Simulation summary

When the Al_In-H complex near the amorphous Al2O3/bixbyite In2O3(001) interface (at a depth of 3.7 Å from interface 1 in bixbyite In2O3) is calculated with hybrid DFT (HSE06) (remark: one site in one model; not checked against measurements), the binding energy (positive if bound) relative to interstitial H 7.3 Å into the bixbyite In2O3 (Fermi level at the VBM of bixbyite In2O3) is 0.14 eV, the binding energy (positive if bound) relative to interstitial H 7.3 Å into the bixbyite In2O3 (Fermi level at mid-gap of bixbyite In2O3) is 0.14 eV and the binding energy (positive if bound) relative to interstitial H 7.3 Å into the bixbyite In2O3 (Fermi level at the CBM of bixbyite In2O3) is 0.14 eV.